Relaxed structures from a DFT study of Fe on Mo's site beside a vacancy of Te in free-standing monolayer 2H-MoTe2

They can include metastable forms and reference structures, such as a clean host or a free molecule. Learned potentials proposed many of the starting structures, and made any amorphous part.

A slab (FeMo35Te71, net moment 6 μB), relaxed in r2SCAN+rVV10:
107
Lattice="21.2375 0 0 -10.6187 18.3922 0 0 0 20" pbc="T T F"
Te -1.768 5.141 8.101
Te 1.77 5.135 8.106
Te 3.577 2.018 8.153
Te 7.098 2.043 8.201
Te 10.619 2.048 8.202
Te 14.141 2.041 8.2
Te 17.667 2.014 8.162
Te 5.291 5.118 8.245
Te 8.85 5.116 8.201
Te 12.39 5.115 8.201
Te 15.951 5.118 8.246
Te -3.545 8.194 8.184
Te 3.546 8.191 8.185
Te 7.084 8.181 8.195
Te 10.62 8.186 8.215
Te 14.155 8.181 8.194
Te -5.299 11.233 8.213
Te -1.762 11.234 8.19
Te 1.761 11.233 8.19
Te 5.298 11.231 8.212
Te 8.848 11.256 8.204
Te 12.391 11.256 8.203
Te -7.03 14.278 8.166
Te -3.519 14.291 8.204
Te -0.001 14.293 8.204
Te 3.517 14.289 8.204
Te 7.028 14.276 8.166
Te -5.253 17.339 8.185
Te 5.248 17.334 8.18
Te -8.76 17.382 8.216
Te -1.757 17.367 8.201
Te 1.754 17.366 8.201
Te 8.759 17.377 8.218
Te 0.001 8.14 8.264
Te 10.62 14.355 8.265
Mo 3.674 0.019 10.001
Mo 10.617 0.003 9.998
Mo 17.558 -0.001 10
Te -0.002 1.764 10.005
Mo 5.323 3.028 10
Mo 15.913 3.026 9.999
Mo 8.856 3.07 9.998
Mo 12.384 3.068 9.998
Mo 2.084 3.301 10.001
Mo 19.16 3.317 10.001
Mo 0.001 6.005 10
Mo 10.62 6.129 9.998
Mo -3.465 6.18 9.999
Mo 3.469 6.177 9.999
Mo 7.092 6.152 9.998
Mo 14.148 6.152 9.998
Mo -1.808 9.212 9.999
Mo 1.808 9.211 9.999
Mo 5.311 9.181 9.998
Mo 8.837 9.212 9.998
Mo 12.403 9.212 9.998
Mo 15.927 9.182 9.998
Mo -0.001 12.243 9.998
Mo -7.066 12.271 9.999
Mo -3.515 12.252 9.999
Mo 3.513 12.25 9.998
Mo 7.065 12.269 9.999
Mo 10.62 12.264 9.999
Mo -8.706 15.31 10.001
Mo -5.294 15.304 10
Mo -1.76 15.324 9.999
Mo 1.758 15.323 9.998
Mo 5.291 15.302 9.999
Mo 8.705 15.304 10.001
Fe 10.62 17.369 10.002
Mo -3.521 18.384 9.999
Mo 3.521 18.382 9.999
Te 0.001 8.142 11.734
Te 10.619 14.354 11.736
Te 3.578 2.019 11.848
Te 7.1 2.043 11.797
Te 10.62 2.048 11.795
Te 14.14 2.041 11.798
Te 17.665 2.014 11.838
Te 5.291 5.119 11.753
Te 8.851 5.116 11.795
Te 12.39 5.115 11.795
Te 15.95 5.118 11.751
Te -3.545 8.194 11.813
Te 3.546 8.192 11.813
Te 7.084 8.182 11.802
Te 10.62 8.186 11.781
Te 14.155 8.181 11.802
Te -5.299 11.233 11.785
Te -1.762 11.234 11.807
Te 1.761 11.233 11.807
Te 5.298 11.231 11.785
Te 8.847 11.255 11.794
Te 12.391 11.255 11.794
Te -7.029 14.277 11.834
Te -3.518 14.291 11.794
Te -0.001 14.293 11.792
Te 3.516 14.289 11.793
Te 7.027 14.274 11.833
Te -5.252 17.338 11.815
Te 5.247 17.334 11.819
Te -8.759 17.38 11.787
Te -1.756 17.367 11.797
Te 1.754 17.366 11.796
Te 8.757 17.375 11.785
Te -1.768 5.143 11.899
Te 1.77 5.136 11.894

A slab (FeMo35Te71, charge +1, net moment 1 μB), relaxed in r2SCAN+rVV10:
107
Lattice="21.2375 0 0 -10.6187 18.3922 0 0 0 20" pbc="T T F"
Te 3.613 2.039 8.094
Te 17.622 2.037 8.113
Te -1.784 5.104 8.107
Te 1.77 5.094 8.116
Te 7.121 2.048 8.183
Te 10.619 2.057 8.207
Te 14.123 2.055 8.196
Te 8.851 5.127 8.195
Te 12.381 5.13 8.195
Te -3.55 8.189 8.183
Te 3.539 8.187 8.177
Te 7.081 8.19 8.188
Te 10.614 8.201 8.221
Te 14.147 8.196 8.192
Te -5.309 11.245 8.221
Te -1.766 11.23 8.191
Te 1.759 11.231 8.189
Te 5.3 11.237 8.225
Te 8.846 11.268 8.198
Te 12.385 11.272 8.197
Te -7.043 14.306 8.167
Te -3.524 14.3 8.202
Te -0.001 14.295 8.211
Te 3.52 14.299 8.202
Te 7.033 14.295 8.163
Te -8.777 17.434 8.222
Te -5.259 17.366 8.202
Te -1.752 17.372 8.199
Te 1.758 17.373 8.196
Te 5.262 17.36 8.201
Te 8.772 17.416 8.21
Te 5.289 5.113 8.277
Te 15.933 5.13 8.252
Te -0.001 8.11 8.281
Te 10.614 14.378 8.274
Mo 7.114 0.021 10
Mo 10.624 0.004 10
Mo 14.132 0.011 10
Mo 3.665 0.109 10
Mo 17.586 0.088 10
Te 0.003 1.807 10.001
Mo 5.337 2.97 10
Mo 15.904 3.025 10
Mo 8.849 3.083 10
Mo 12.381 3.09 9.999
Mo 2.17 3.231 10
Mo 19.089 3.257 10
Mo -0.009 5.941 10
Mo 10.617 6.136 9.999
Mo -3.468 6.171 10
Mo 3.431 6.182 10
Mo 7.109 6.17 9.999
Mo 14.129 6.168 9.999
Mo -1.818 9.203 9.999
Mo 1.817 9.207 10
Mo 5.305 9.169 9.999
Mo 8.824 9.23 9.999
Mo 12.4 9.234 9.999
Mo 15.922 9.182 9.999
Mo -0.002 12.237 9.999
Mo -7.088 12.297 10
Mo -3.515 12.263 10
Mo 3.507 12.262 10
Mo 7.081 12.292 10
Mo 10.616 12.271 10
Mo -5.302 15.312 10
Mo -1.768 15.332 10
Mo 1.766 15.335 10
Mo 5.301 15.308 10
Mo -8.714 15.374 10
Mo 8.698 15.362 10
Fe 10.608 17.544 10
Te 5.289 5.113 11.722
Te 15.933 5.13 11.747
Te -0.001 8.11 11.718
Te 10.614 14.378 11.726
Te 7.122 2.048 11.816
Te 10.619 2.057 11.792
Te 14.123 2.055 11.804
Te 8.851 5.127 11.804
Te 12.381 5.13 11.804
Te -3.55 8.189 11.816
Te 3.539 8.187 11.822
Te 7.081 8.19 11.811
Te 10.614 8.201 11.778
Te 14.147 8.196 11.807
Te -5.309 11.245 11.778
Te -1.766 11.23 11.808
Te 1.759 11.231 11.81
Te 5.3 11.237 11.774
Te 8.846 11.268 11.801
Te 12.385 11.272 11.802
Te -7.043 14.305 11.833
Te -3.524 14.3 11.798
Te -0.001 14.295 11.788
Te 3.52 14.299 11.797
Te 7.033 14.295 11.837
Te -8.777 17.434 11.778
Te -5.259 17.366 11.798
Te -1.752 17.372 11.8
Te 1.758 17.373 11.803
Te 5.262 17.36 11.798
Te 8.772 17.415 11.79
Te 3.613 2.039 11.906
Te 17.622 2.038 11.886
Te -1.784 5.105 11.892
Te 1.77 5.094 11.883

A slab (FeMo35Te71, charge +1, net moment 3 μB), relaxed in r2SCAN+rVV10:
107
Lattice="21.2375 0 0 -10.6187 18.3922 0 0 0 20" pbc="T T F"
Te 3.609 2.039 8.111
Te 17.624 2.035 8.1
Te -1.771 5.101 8.11
Te 1.781 5.111 8.11
Te 14.117 2.046 8.182
Te 7.112 2.054 8.196
Te 10.615 2.057 8.207
Te 8.852 5.129 8.193
Te 12.383 5.125 8.2
Te -3.545 8.189 8.18
Te 3.544 8.193 8.18
Te 7.085 8.193 8.193
Te 10.618 8.198 8.222
Te 14.152 8.19 8.187
Te -5.308 11.241 8.225
Te -1.766 11.234 8.188
Te 1.759 11.232 8.191
Te 5.301 11.241 8.221
Te 8.846 11.267 8.196
Te 12.384 11.267 8.199
Te -7.048 14.302 8.164
Te -3.527 14.302 8.204
Te -0.004 14.296 8.211
Te 3.517 14.298 8.199
Te 7.031 14.295 8.163
Te -8.783 17.425 8.223
Te -5.264 17.363 8.202
Te -1.757 17.373 8.195
Te 1.755 17.373 8.202
Te 5.262 17.359 8.2
Te 8.77 17.414 8.208
Te 5.298 5.128 8.258
Te 15.946 5.114 8.275
Te -0.002 8.115 8.282
Te 10.609 14.373 8.272
Mo 7.111 0.012 10
Mo 10.614 0.005 10
Mo 14.137 0.019 10
Mo 3.652 0.092 10
Mo 17.578 0.092 10
Te -0.007 1.822 10
Mo 5.327 3.017 10
Mo 15.896 2.973 10
Mo 8.854 3.092 10
Mo 12.388 3.076 10
Mo 19.062 3.248 10
Mo 2.147 3.262 10
Mo 0 5.947 10.001
Mo 10.614 6.134 10
Mo -3.433 6.178 10
Mo 3.461 6.183 10
Mo 7.108 6.166 10
Mo 14.129 6.171 10
Mo -1.82 9.212 10
Mo 1.816 9.207 10
Mo 5.308 9.18 10
Mo 8.831 9.233 10
Mo 12.409 9.227 10
Mo 15.923 9.171 10
Mo -0.006 12.239 10
Mo -7.091 12.296 9.999
Mo -3.513 12.263 10
Mo 3.509 12.264 10
Mo 7.081 12.291 9.999
Mo 10.612 12.267 9.999
Mo -5.31 15.311 9.999
Mo -1.769 15.338 10
Mo 1.765 15.33 10
Mo 5.295 15.307 9.999
Mo -8.721 15.364 9.999
Mo 8.696 15.362 9.999
Fe 10.596 17.577 9.999
Te 5.298 5.127 11.742
Te 15.946 5.113 11.725
Te -0.002 8.116 11.719
Te 10.609 14.373 11.726
Te 14.117 2.046 11.818
Te 7.112 2.054 11.804
Te 10.615 2.056 11.793
Te 8.852 5.129 11.807
Te 12.383 5.125 11.801
Te -3.545 8.189 11.82
Te 3.545 8.193 11.821
Te 7.085 8.194 11.807
Te 10.618 8.199 11.778
Te 14.152 8.191 11.814
Te -5.309 11.241 11.774
Te -1.766 11.234 11.812
Te 1.759 11.233 11.808
Te 5.301 11.242 11.778
Te 8.846 11.268 11.803
Te 12.384 11.267 11.8
Te -7.048 14.302 11.834
Te -3.527 14.302 11.795
Te -0.004 14.297 11.788
Te 3.517 14.298 11.8
Te 7.031 14.295 11.835
Te -8.784 17.425 11.775
Te -5.264 17.363 11.797
Te -1.758 17.373 11.804
Te 1.755 17.372 11.797
Te 5.262 17.359 11.799
Te 8.77 17.414 11.79
Te 3.609 2.038 11.889
Te 17.624 2.034 11.9
Te -1.771 5.101 11.89
Te 1.782 5.111 11.89

A slab (FeMo35Te71, charge +1, net moment 1 μB), relaxed in r2SCAN+rVV10:
107
Lattice="21.2375 0 0 -10.6187 18.3922 0 0 0 20" pbc="T T F"
Te 3.612 2.04 8.096
Te 17.652 2.026 8.107
Te -1.773 5.13 8.098
Te 1.767 5.12 8.1
Te 7.121 2.04 8.182
Te 10.626 2.049 8.203
Te 14.131 2.048 8.181
Te 8.852 5.116 8.196
Te 12.389 5.119 8.192
Te -3.55 8.198 8.178
Te 3.54 8.197 8.174
Te 7.079 8.18 8.187
Te 10.619 8.18 8.21
Te 14.154 8.182 8.19
Te -5.312 11.246 8.209
Te -1.771 11.244 8.187
Te 1.761 11.244 8.185
Te 5.301 11.236 8.213
Te 8.846 11.24 8.195
Te 12.388 11.249 8.2
Te -7.076 14.313 8.178
Te -3.544 14.311 8.204
Te -0.002 14.304 8.206
Te 3.532 14.305 8.194
Te 7.061 14.291 8.181
Te 10.61 14.314 8.211
Te -5.292 17.376 8.191
Te -1.761 17.373 8.197
Te 1.765 17.372 8.191
Te 5.296 17.374 8.219
Te 8.815 17.37 8.172
Te 5.282 5.111 8.277
Te 15.95 5.109 8.263
Te -0.001 8.13 8.28
Te -8.875 17.434 8.277
Mo 7.093 0.012 9.997
Mo 10.625 -0.001 9.995
Mo 14.133 0.022 9.995
Mo 3.639 0.103 9.999
Mo 17.685 0.059 9.996
Te 0.013 1.927 10.003
Mo 5.341 2.968 9.999
Mo 15.912 2.984 9.997
Mo 8.855 3.07 9.997
Mo 12.393 3.078 9.996
Mo 2.208 3.292 10.002
Mo 19.067 3.299 9.999
Mo -0.001 5.962 9.999
Mo 10.622 6.125 9.997
Mo -3.45 6.187 9.998
Mo 3.424 6.194 9.999
Mo 7.105 6.16 9.998
Mo 14.137 6.154 9.997
Mo -1.822 9.218 9.996
Mo 1.819 9.222 9.996
Mo 5.307 9.176 9.996
Mo 8.835 9.204 9.996
Mo 12.397 9.208 9.996
Mo 15.922 9.188 9.996
Mo -0.003 12.249 9.994
Mo -7.083 12.285 9.995
Mo -3.53 12.266 9.995
Mo 3.516 12.269 9.994
Mo 7.083 12.266 9.994
Mo 10.61 12.263 9.995
Mo -8.818 15.309 9.996
Mo -5.328 15.339 9.996
Mo -1.773 15.336 9.994
Mo 1.774 15.336 9.993
Mo 5.311 15.309 9.994
Mo 8.797 15.328 9.995
Fe 10.494 17.823 9.998
Te 5.282 5.112 11.721
Te 15.949 5.109 11.731
Te -0.002 8.133 11.715
Te -8.875 17.432 11.718
Te 7.123 2.039 11.814
Te 10.627 2.048 11.789
Te 14.13 2.046 11.81
Te 8.853 5.116 11.799
Te 12.389 5.118 11.801
Te -3.55 8.2 11.815
Te 3.54 8.199 11.82
Te 7.079 8.181 11.806
Te 10.618 8.18 11.782
Te 14.154 8.183 11.803
Te -5.312 11.246 11.781
Te -1.77 11.245 11.803
Te 1.761 11.246 11.804
Te 5.3 11.238 11.776
Te 8.845 11.241 11.795
Te 12.388 11.25 11.791
Te -7.076 14.312 11.813
Te -3.543 14.311 11.786
Te -0.001 14.304 11.782
Te 3.532 14.306 11.793
Te 7.06 14.291 11.807
Te 10.609 14.314 11.78
Te -5.29 17.374 11.803
Te -1.76 17.372 11.794
Te 1.766 17.37 11.797
Te 5.295 17.372 11.77
Te 8.812 17.367 11.82
Te 3.614 2.038 11.904
Te 17.65 2.023 11.887
Te -1.774 5.132 11.899
Te 1.767 5.122 11.9

A slab (FeMo35Te71, charge +1, net moment 3 μB), relaxed in r2SCAN+rVV10:
107
Lattice="21.2375 0 0 -10.6187 18.3922 0 0 0 20" pbc="T T F"
Te -1.722 5.197 8.101
Te 1.726 5.194 8.102
Te 5.271 17.343 8.148
Te 7.03 2.058 8.215
Te 10.621 2.06 8.199
Te 14.213 2.054 8.214
Te 5.276 5.12 8.201
Te 8.838 5.102 8.213
Te 12.406 5.101 8.214
Te 15.967 5.116 8.203
Te -3.536 8.184 8.209
Te 0.001 8.228 8.204
Te 3.537 8.183 8.21
Te 7.078 8.162 8.197
Te 10.621 8.159 8.206
Te 14.164 8.161 8.196
Te -5.29 11.215 8.2
Te 5.291 11.214 8.2
Te 8.842 11.219 8.206
Te 12.398 11.218 8.206
Te -1.764 11.259 8.198
Te 1.763 11.259 8.198
Te -7.001 14.229 8.153
Te 7.002 14.228 8.156
Te -3.524 14.306 8.216
Te -0.001 14.32 8.194
Te 3.521 14.303 8.214
Te -8.74 17.281 8.214
Te -5.276 17.348 8.152
Te 8.743 17.281 8.22
Te -1.774 17.394 8.214
Te 1.771 17.393 8.214
Te 3.354 2.093 8.313
Te 17.896 2.089 8.32
Te 10.62 14.295 8.259
Mo 10.617 0.032 10
Te 0 1.343 9.995
Mo 5.263 3.113 10
Mo 8.836 3.055 10
Mo 12.407 3.053 10
Mo 15.979 3.106 10
Mo -1.489 3.413 10
Mo 1.501 3.406 10
Mo -3.48 6.13 10
Mo 3.485 6.128 10
Mo 7.051 6.132 10
Mo 10.621 6.121 10
Mo 14.192 6.132 10
Mo 0.003 6.162 10
Mo -1.772 9.224 10
Mo 1.772 9.224 10
Mo 5.314 9.182 10
Mo 8.842 9.177 10
Mo 12.401 9.176 10
Mo 15.925 9.182 10
Mo -7.05 12.236 10
Mo 7.052 12.234 10
Mo 10.62 12.221 10
Mo -3.532 12.252 10
Mo -0.001 12.282 10
Mo 3.531 12.251 10
Mo -8.678 15.222 10
Mo 8.681 15.222 10
Mo -5.316 15.323 10
Mo -1.755 15.34 10
Mo 1.753 15.337 10
Mo 5.31 15.318 10
Fe 10.623 17.119 10
Mo -6.973 18.333 10
Mo 6.964 18.319 10
Mo -3.58 18.39 10
Mo 3.578 18.387 10
Te 3.353 2.093 11.687
Te 17.897 2.089 11.68
Te 10.62 14.295 11.74
Te 7.03 2.058 11.786
Te 10.621 2.06 11.802
Te 14.213 2.054 11.786
Te 5.276 5.12 11.799
Te 8.837 5.103 11.788
Te 12.406 5.101 11.787
Te 15.968 5.116 11.798
Te -3.535 8.184 11.791
Te 0.001 8.228 11.796
Te 3.537 8.183 11.791
Te 7.078 8.162 11.803
Te 10.621 8.16 11.794
Te 14.164 8.161 11.804
Te -5.29 11.215 11.8
Te 5.291 11.214 11.8
Te 8.842 11.219 11.795
Te 12.398 11.219 11.794
Te -1.764 11.259 11.803
Te 1.763 11.259 11.803
Te -7.002 14.229 11.847
Te 7.002 14.229 11.844
Te -3.524 14.306 11.785
Te -0.001 14.32 11.806
Te 3.521 14.303 11.786
Te -8.74 17.282 11.785
Te -5.276 17.348 11.848
Te 8.744 17.282 11.78
Te -1.774 17.394 11.787
Te 1.771 17.393 11.786
Te -1.722 5.196 11.899
Te 1.726 5.194 11.898
Te 5.271 17.343 11.852

A slab (FeMo35Te71, charge +1, net moment 1 μB), relaxed in r2SCAN+rVV10:
107
Lattice="21.2375 0 0 -10.6187 18.3922 0 0 0 20" pbc="T T F"
Te -1.72 5.21 8.097
Te 1.726 5.209 8.098
Te 5.286 17.344 8.149
Te 7.022 2.055 8.214
Te 10.619 2.057 8.199
Te 14.218 2.056 8.214
Te 5.271 5.117 8.202
Te 8.832 5.097 8.215
Te 12.405 5.097 8.215
Te 15.97 5.117 8.202
Te -3.536 8.189 8.21
Te 0.002 8.239 8.203
Te 3.538 8.188 8.211
Te 7.075 8.157 8.197
Te 10.619 8.152 8.207
Te 14.164 8.157 8.197
Te -5.29 11.215 8.2
Te 5.292 11.215 8.201
Te 8.841 11.209 8.204
Te 12.398 11.209 8.205
Te -1.763 11.264 8.198
Te 1.765 11.264 8.199
Te -7.007 14.225 8.156
Te 7.008 14.226 8.156
Te -3.525 14.306 8.214
Te 0.001 14.325 8.196
Te 3.526 14.306 8.214
Te -8.753 17.272 8.209
Te -5.286 17.343 8.151
Te 8.755 17.273 8.208
Te -1.778 17.396 8.217
Te 1.779 17.396 8.218
Te 3.339 2.09 8.32
Te 17.905 2.092 8.322
Te 10.619 14.277 8.258
Mo 10.619 0.033 10.001
Te 0.001 1.367 9.991
Mo 8.832 3.047 10.001
Mo 12.407 3.047 10.001
Mo 5.257 3.11 10.001
Mo 15.982 3.108 10
Mo -1.488 3.433 9.999
Mo 1.495 3.431 9.999
Mo -3.478 6.134 10
Mo 3.483 6.133 10.001
Mo 7.046 6.129 10.001
Mo 10.619 6.115 10.001
Mo 14.192 6.128 10.001
Mo 0.004 6.176 10
Mo -1.77 9.23 10.001
Mo 1.773 9.23 10.001
Mo 5.316 9.183 10.001
Mo 8.839 9.17 10
Mo 12.399 9.169 10
Mo 15.923 9.183 10.001
Mo -7.053 12.231 10
Mo 7.055 12.231 10
Mo 10.619 12.205 9.999
Mo -3.532 12.254 10.001
Mo 0.001 12.286 10.001
Mo 3.534 12.254 10.001
Mo -8.689 15.221 9.999
Mo 8.689 15.222 9.999
Mo -5.317 15.317 10
Mo -1.758 15.339 10.001
Mo 1.759 15.339 10.001
Mo 5.317 15.317 10
Fe 10.618 17.179 9.999
Mo -6.987 18.318 9.999
Mo 6.987 18.315 9.999
Mo -3.592 18.389 10.001
Mo 3.594 18.39 10
Te 3.337 2.09 11.68
Te 17.907 2.091 11.677
Te 10.619 14.278 11.74
Te 7.021 2.055 11.787
Te 10.62 2.057 11.803
Te 14.219 2.056 11.787
Te 5.27 5.117 11.8
Te 8.833 5.097 11.787
Te 12.405 5.097 11.787
Te 15.97 5.117 11.798
Te -3.536 8.188 11.791
Te 0.001 8.238 11.798
Te 3.538 8.188 11.791
Te 7.075 8.158 11.805
Te 10.619 8.153 11.794
Te 14.164 8.157 11.804
Te -5.291 11.215 11.8
Te 5.293 11.216 11.801
Te 8.841 11.21 11.795
Te 12.398 11.21 11.795
Te -1.763 11.264 11.804
Te 1.765 11.264 11.804
Te -7.008 14.226 11.844
Te 7.009 14.227 11.843
Te -3.526 14.306 11.787
Te 0.001 14.325 11.806
Te 3.527 14.306 11.788
Te -8.754 17.273 11.789
Te -5.287 17.343 11.849
Te 5.288 17.344 11.85
Te 8.756 17.274 11.789
Te -1.778 17.396 11.785
Te 1.78 17.397 11.784
Te -1.72 5.209 11.902
Te 1.726 5.208 11.903

A slab (FeMo35Te71, charge +1, net moment 5 μB), relaxed in r2SCAN+rVV10:
107
Lattice="21.2375 0 0 -10.6187 18.3922 0 0 0 20" pbc="T T F"
Te 3.607 2.034 8.107
Te 17.629 2.034 8.108
Te -1.776 5.103 8.12
Te 1.774 5.102 8.121
Te 7.106 2.051 8.2
Te 10.618 2.054 8.202
Te 14.13 2.052 8.2
Te 5.299 5.125 8.248
Te 8.852 5.126 8.198
Te 12.383 5.126 8.198
Te 15.936 5.126 8.248
Te -3.546 8.184 8.187
Te 3.544 8.183 8.187
Te 7.085 8.19 8.191
Te 10.617 8.198 8.215
Te 14.15 8.191 8.191
Te -5.304 11.237 8.217
Te -1.763 11.227 8.191
Te 1.761 11.227 8.191
Te 5.302 11.236 8.217
Te 8.848 11.266 8.197
Te 12.387 11.267 8.197
Te -7.032 14.289 8.154
Te -3.52 14.295 8.201
Te -0.001 14.292 8.207
Te 3.518 14.295 8.202
Te 7.03 14.289 8.154
Te -8.764 17.412 8.214
Te -5.26 17.353 8.193
Te -1.756 17.371 8.197
Te 1.755 17.371 8.197
Te 5.258 17.353 8.192
Te 8.762 17.411 8.215
Te -0.001 8.118 8.271
Te 10.618 14.378 8.27
Mo 7.102 0.002 9.999
Mo 10.618 0.006 9.999
Mo 14.135 0.002 9.998
Mo 3.669 0.089 9.997
Mo 17.566 0.086 9.997
Te 0.001 1.772 10
Mo 5.319 3.026 10
Mo 15.917 3.028 10
Mo 8.857 3.081 9.999
Mo 12.379 3.081 9.999
Mo 2.144 3.238 10.003
Mo 19.095 3.24 10.002
Mo 0 5.971 10.003
Mo 10.617 6.139 9.999
Mo -3.472 6.164 10.002
Mo 3.469 6.163 10.002
Mo 7.099 6.163 10
Mo 14.136 6.163 10
Mo -1.81 9.2 10.001
Mo 1.807 9.201 10.002
Mo 5.312 9.179 10
Mo 8.833 9.226 9.998
Mo 12.401 9.227 9.998
Mo 15.923 9.179 10
Mo -0.001 12.238 9.999
Mo -7.081 12.289 9.996
Mo -3.515 12.256 9.998
Mo 3.513 12.256 9.998
Mo 7.079 12.29 9.996
Mo 10.618 12.271 9.996
Mo -5.305 15.304 9.996
Mo -1.764 15.33 9.998
Mo 1.762 15.331 9.998
Mo 5.303 15.306 9.996
Mo -8.692 15.352 9.993
Mo 8.69 15.352 9.993
Fe 10.618 17.494 9.993
Te -0.001 8.12 11.733
Te 10.618 14.378 11.719
Te 7.108 2.05 11.799
Te 10.618 2.054 11.796
Te 14.128 2.051 11.798
Te 5.302 5.124 11.754
Te 8.853 5.126 11.801
Te 12.382 5.126 11.801
Te 15.933 5.125 11.754
Te -3.548 8.185 11.815
Te 3.545 8.185 11.815
Te 7.086 8.191 11.807
Te 10.617 8.198 11.781
Te 14.148 8.192 11.807
Te -5.306 11.239 11.779
Te -1.764 11.229 11.808
Te 1.762 11.23 11.808
Te 5.303 11.238 11.779
Te 8.849 11.268 11.796
Te 12.386 11.268 11.796
Te -7.035 14.291 11.836
Te -3.522 14.297 11.793
Te -0.001 14.294 11.79
Te 3.52 14.297 11.793
Te 7.033 14.291 11.836
Te -8.765 17.41 11.775
Te -5.261 17.352 11.801
Te -1.756 17.371 11.799
Te 1.755 17.371 11.799
Te 5.258 17.352 11.802
Te 8.763 17.41 11.773
Te 3.611 2.03 11.893
Te 17.626 2.03 11.891
Te -1.778 5.102 11.885
Te 1.776 5.101 11.884

A slab (FeMo35Te71, charge +1, net moment 5 μB), relaxed in HSE06:
107
Lattice="21.0747 0 0 -10.5374 18.2512 0 0 0 20" pbc="T T F"
Te 3.596 2.009 8.129
Te 17.479 2.008 8.129
Te -1.762 5.063 8.113
Te 1.764 5.062 8.114
Te 7.062 2.026 8.201
Te 10.538 2.033 8.206
Te 14.013 2.026 8.201
Te 8.787 5.081 8.2
Te 12.289 5.081 8.2
Te -3.516 8.119 8.185
Te 3.517 8.119 8.185
Te 7.034 8.123 8.192
Te 10.538 8.131 8.224
Te 14.041 8.123 8.192
Te -5.26 11.142 8.227
Te -1.747 11.136 8.192
Te 1.748 11.136 8.192
Te 5.261 11.143 8.227
Te 8.781 11.177 8.203
Te 12.294 11.177 8.203
Te -6.963 14.167 8.156
Te -3.487 14.177 8.207
Te 0 14.175 8.214
Te 3.488 14.177 8.207
Te 6.964 14.167 8.156
Te -5.203 17.206 8.198
Te -1.737 17.23 8.201
Te 1.737 17.23 8.201
Te 5.204 17.206 8.198
Te -8.666 17.257 8.222
Te 8.666 17.257 8.222
Te 5.26 5.086 8.256
Te 15.816 5.086 8.256
Te 0 8.045 8.283
Te 10.538 14.266 8.291
Mo 10.537 -0.001 9.996
Mo 3.667 0.067 10.001
Mo 17.408 0.066 10.001
Te 0.001 1.773 10.01
Mo 5.3 3.002 9.998
Mo 15.775 3.001 9.998
Mo 8.791 3.052 9.996
Mo 12.285 3.052 9.996
Mo 2.129 3.235 10.002
Mo 18.944 3.236 10.002
Mo 0.001 5.903 10
Mo -3.435 6.122 9.998
Mo 3.436 6.122 9.998
Mo 7.051 6.116 9.995
Mo 10.538 6.084 9.995
Mo 14.025 6.116 9.995
Mo -1.801 9.13 9.997
Mo 1.802 9.13 9.997
Mo 5.273 9.095 9.996
Mo 15.802 9.095 9.996
Mo 8.762 9.154 9.995
Mo 12.313 9.154 9.995
Mo 0 12.133 9.996
Mo -7.024 12.191 9.997
Mo -3.479 12.156 9.997
Mo 3.48 12.156 9.996
Mo 7.025 12.191 9.997
Mo 10.538 12.167 9.998
Mo -8.596 15.208 10.001
Mo -5.254 15.177 9.999
Mo -1.747 15.207 9.997
Mo 1.748 15.207 9.997
Mo 5.255 15.177 9.999
Mo 8.598 15.208 10.001
Fe 10.538 17.326 10.005
Mo -3.48 18.243 9.998
Mo 3.48 18.243 9.998
Te 5.262 5.088 11.738
Te 15.814 5.087 11.738
Te 0 8.049 11.713
Te 10.538 14.263 11.708
Te 7.064 2.027 11.793
Te 10.538 2.033 11.785
Te 14.011 2.027 11.793
Te 8.787 5.082 11.79
Te 12.288 5.082 11.79
Te -3.517 8.121 11.808
Te 3.518 8.121 11.808
Te 7.034 8.123 11.799
Te 10.538 8.131 11.766
Te 14.041 8.123 11.799
Te -5.259 11.141 11.766
Te -1.747 11.136 11.801
Te 1.747 11.136 11.801
Te 5.26 11.142 11.766
Te 8.781 11.175 11.791
Te 12.295 11.175 11.791
Te -6.961 14.165 11.842
Te -3.485 14.176 11.787
Te 0 14.174 11.779
Te 3.486 14.176 11.787
Te 6.962 14.165 11.842
Te -5.2 17.205 11.801
Te -1.735 17.229 11.793
Te 1.736 17.229 11.792
Te 5.2 17.205 11.801
Te -8.662 17.254 11.784
Te 8.663 17.254 11.784
Te 3.6 2.01 11.873
Te 17.475 2.009 11.873
Te -1.765 5.066 11.887
Te 1.766 5.066 11.886
